DFT results

## low-density non-crystalline InGaZnO₄ (mass density 5.53 g/cm³), O atom (neighbours Ga at 1.80 Å (which has 3 O), Zn at 2.20 Å (5 O), In at 2.22 Å (5 O), In at 2.40 Å (6 O); 2.51 Å from the defect) at an O vacancy (charge +2; the missing O was bonded to 2 In, 1 Ga and 1 Zn; nearest metals Ga at 2.2 Å, In at 2.3 Å, In at 2.6 Å, Zn at 3.7 Å and Zn at 3.7 Å)
LAK on r2SCAN geometries results
remark: such values missed their lab check; a learned potential made the glass; includes a lasting rearrangement of the glass
¹⁷O quadrupole coupling constant (C_Q): 5.21 MHz
quadrupolar asymmetry: 0.24